Computed values

According to PBEsol, a substitutional Ru impurity at the Fe site in LaFe₄P₁₂ (Im3̄, no. 204) (25% Ru doping) has a lattice parameter a of 7.815 angstrom, an average distance from the dopant site to its 6 nearest neighbors of 2.329 angstrom and a ΔV_atom/V_atom of 2.827 %. At the r2SCAN level, VWN₂ (Imm2, no. 44) shows a lattice parameter a of 2.818 angstrom, a unit-cell parameter b of 5.503 angstrom, a unit cell dimension c of 4.861 angstrom, a volumetric mass density of 11.58 g/cm³, an average nearest-neighbor distance ⟨d_NN⟩ of 2.118 angstrom and an average distance from V to its 6 nearest neighbors of 2.129 angstrom. At the PBE level, a substitutional Cl impurity at the Br site in a sheet of Y₂C₂IBr (1/4 substitution) shows a lattice parameter a of 3.842 angstrom, a unit-cell parameter b of 7.155 angstrom, a thickness t measured between outermost atomic centres of 6.815 angstrom, an average distance from the dopant site to its 3 nearest neighbors of 2.830 angstrom and a relative change in area per atom of -0.545 %. According to PBEsol, Ge substituting for As (next to 4 Al) in InGa2Al2As5 (R3m) (1 in 20) has a lattice parameter a of 4.059 angstrom, a unit cell dimension c of 50.08 angstrom, an average distance from the dopant site to its 4 nearest neighbors of 2.447 angstrom and a ΔV_atom/V_atom of 0.106 %. According to PBEsol, a substitutional Ge impurity at the Al site in Au₄Al (R3̄m, no. 166) (1/7 substitution) has a lattice parameter a of 2.985 angstrom, a unit cell dimension c of 32.68 angstrom, an average distance from the dopant site to its 12 nearest neighbors of 2.841 angstrom and a ΔV_atom/V_atom of 0.424 %. According to PBE, Al substituting for Sn (site 2 of 3) in YNb6Sn6 (P6/mmm) (16.7% Al) has a lattice parameter a of 5.765 angstrom, a unit cell dimension c of 9.593 angstrom, an average distance from the dopant site to its 6 nearest neighbors of 2.888 angstrom and a ΔV_atom/V_atom of -1.245 %. At the PBE level, Y2Sc2InN5 (I4/mmm) shows a lattice parameter a of 3.346 angstrom and a unit cell dimension c of 23.63 angstrom. At the PBE level, Cl substituting for Se (site 2 of 5) in Cd3Mg3SSe5 (P3m1) (1 in 20) shows a lattice parameter a of 4.300 angstrom, a unit cell dimension c of 20.94 angstrom, an average distance from the dopant site to its 4 nearest neighbors of 2.818 angstrom and a ΔV_atom/V_atom of 0.888 %. According to PBE, ordered PdGe₀.₅Si₀.₅ (Pmn2₁, no. 31) has a lattice parameter a of 3.471 angstrom, a unit-cell parameter b of 5.817 angstrom, a unit cell dimension c of 6.273 angstrom, a volumetric mass density of 8.221 g/cm³, an average nearest-neighbor distance ⟨d_NN⟩ of 2.498 angstrom and a separation of the closest pair of atoms of 2.454 angstrom. According to PBE+D3(BJ), Cl substituting for S (site 5 of 5) in Sn4GeS5Se5 (P3m1) (6.67% Cl) has a lattice parameter a of 3.712 angstrom, a unit cell dimension c of 29.46 angstrom, an average distance from the dopant site to its 3 nearest neighbors of 2.781 angstrom and a ΔV_atom/V_atom of 0.766 %. At the r2SCAN level, a substitutional Mg impurity at the Sc site in NaScO₂ (I4₁/amd, no. 141) (1/8 substitution) shows a lattice parameter a of 4.408 angstrom, a unit cell dimension c of 9.270 angstrom, an average distance from the dopant site to its 6 nearest neighbors of 2.196 angstrom and a ΔV_atom/V_atom of -0.443 %. According to PBEsol, PdZn (R3̄m, no. 166) has a lattice parameter a of 2.861 angstrom, a unit cell dimension c of 11.99 angstrom, a volumetric mass density of 10.07 g/cm³, an average nearest-neighbor distance ⟨d_NN⟩ of 2.592 angstrom and an average distance from Pd to its 12 nearest neighbors of 2.726 angstrom. At the r2SCAN level, InAlPAs (R3m, no. 160) shows a lattice parameter a of 4.091 angstrom and a unit cell dimension c of 40.22 angstrom. According to r2SCAN, La₅Sn₃ (P6₃/mcm, no. 193) has a lattice parameter a of 9.519 angstrom and a unit cell dimension c of 7.077 angstrom. According to PBE, a substitutional Cl impurity at the S site (site 1 of 5) in Zn₆S₅Se (P3m1, no. 156) (20% Cl doping) has a lattice parameter a of 3.894 angstrom, a unit cell dimension c of 20.02 angstrom, an average distance from the dopant site to its 4 nearest neighbors of 2.688 angstrom and a ΔV_atom/V_atom of 5.650 %. According to PBE, Ba substituting for Na in NaH (I4/mmm) (under +1% of biaxial strain in the (001) plane, 1 in 16) has a lattice parameter a of 3.455 angstrom, a unit cell dimension c of 4.983 angstrom, an average distance from the dopant site to its 6 nearest neighbors of 2.625 angstrom and a ΔV_atom/V_atom of 4.056 %.